Simulation summary

As4HfNi2Pd2TiZr [Pm] by DFT (r2SCAN) -> mean Bader charge (Hf) 1.76 e, mean Bader charge (Zr) 1.64 e, mean Bader charge (Ti) 1.43 e, mean Bader charge (Ni) -0.21 e, mean Bader charge (Pd) -0.50 e, mean Bader charge (As) -0.86 e
AlAuRh2 [P4/mmm] by DFT (r2SCAN) -> mean Bader charge (Rh) -0.98 e, mean Bader charge (Au) -0.18 e, mean Bader charge (Al) 2.14 e
Sr(OH)At [Pnma] by DFT (r2SCAN) -> mean Bader charge (Sr) 1.61 e, mean Bader charge (O) -1.37 e, mean Bader charge (H) 0.54 e, mean Bader charge (At) -0.78 e
C2Mg2TiZr3 [P3m1] by DFT (r2SCAN) -> mean Bader charge (Mg) 0.61 e, mean Bader charge (Zr) 0.99 e, mean Bader charge (Ti) 0.81 e, mean Bader charge (C) -2.49 e
Mg2O6TeZn [R3] by DFT (r2SCAN) -> mean Bader charge (Mg) 1.76 e, mean Bader charge (Zn) 1.39 e, mean Bader charge (Te) 3.39 e, mean Bader charge (O) -1.38 e
BaNiPdO4 [Imma] by r²SCAN+U -> mean Bader charge (Ba) 1.55 e, mean Bader charge (Ni) 1.28 e, mean Bader charge (Pd) 1.42 e, mean Bader charge (O) -1.06 e
MnRhPt2 [P4/mmm] by DFT (r2SCAN) -> mean Bader charge (Mn) 1.07 e, mean Bader charge (Rh) -0.08 e, mean Bader charge (Pt) -0.49 e
GaMg [I4_1/a] by DFT (r2SCAN) -> mean Bader charge (Mg) 1.51 e, mean Bader charge (Ga) -1.51 e
Rb3AlO3 [C2/m] by DFT (r2SCAN) -> mean Bader charge (Rb) 0.82 e, mean Bader charge (Al) 2.52 e, mean Bader charge (O) -1.66 e
CaRh2Y [Fm-3m] by DFT (r2SCAN) -> mean Bader charge (Ca) 1.26 e, mean Bader charge (Y) 1.60 e, mean Bader charge (Rh) -1.43 e
Ca2NaScTe4 [P2/m] by r²SCAN+rVV10 -> mean Bader charge (Na) 0.84 e, mean Bader charge (Ca) 1.46 e, mean Bader charge (Sc) 1.74 e, mean Bader charge (Te) -1.38 e
MgMnSn4 [I4/mcm] by DFT (r2SCAN) -> mean Bader charge (Mg) 1.54 e, mean Bader charge (Mn) 0.12 e, mean Bader charge (Sn) -0.42 e
Au7IP10 [P-62m] by DFT (r2SCAN) -> mean Bader charge (Au) -0.08 e, mean Bader charge (P) 0.09 e, mean Bader charge (I) -0.34 e
MnRh6Ti [P4/mmm] by DFT (r2SCAN) -> mean Bader charge (Ti) 1.57 e, mean Bader charge (Mn) 0.91 e, mean Bader charge (Rh) -0.41 e
Cl9PTe [Ima2] by r²SCAN+rVV10 -> mean Bader charge (P) 2.96 e, mean Bader charge (Te) 1.86 e, mean Bader charge (Cl) -0.54 e
Ag4Ba3Pd2 [C2/m] by DFT (r2SCAN) -> mean Bader charge (Ba) 1.29 e, mean Bader charge (Pd) -0.88 e, mean Bader charge (Ag) -0.53 e
CeHf3O8 [P-1] by DFT (r2SCAN) -> mean Bader charge (Ce) 2.41 e, mean Bader charge (Hf) 2.73 e, mean Bader charge (O) -1.33 e
BaAgSn [P63/mmc] by DFT (r2SCAN) -> mean Bader charge (Ba) 1.30 e, mean Bader charge (Ag) -0.60 e, mean Bader charge (Sn) -0.70 e
AgCl6MgV [P-31c] by r²SCAN+U -> mean Bader charge (Ag) 0.68 e, mean Bader charge (Mg) 1.74 e, mean Bader charge (V) 1.79 e, mean Bader charge (Cl) -0.70 e
BaCuGe [P2_13] by DFT (r2SCAN) -> mean Bader charge (Ba) 1.20 e, mean Bader charge (Cu) -0.37 e, mean Bader charge (Ge) -0.83 e
C4H4O4 [Pc] by r²SCAN+rVV10 -> mean Bader charge (C) 0.82 e, mean Bader charge (H) 0.41 e, mean Bader charge (O) -1.23 e
α-KHF2 [I4/mcm] by DFT (r2SCAN) -> mean Bader charge (K) 0.90 e, mean Bader charge (H) 0.73 e, mean Bader charge (F) -0.81 e
C10H4Cl8N2Zn [P4_2nm] by r²SCAN+rVV10 -> mean Bader charge (Zn) 1.19 e, mean Bader charge (C) 0.33 e, mean Bader charge (N) -1.36 e, mean Bader charge (H) 0.14 e, mean Bader charge (Cl) -0.29 e
BiFrZn [P-6m2] by r²SCAN+rVV10 -> mean Bader charge (Fr) 0.70 e, mean Bader charge (Zn) 0.12 e, mean Bader charge (Bi) -0.82 e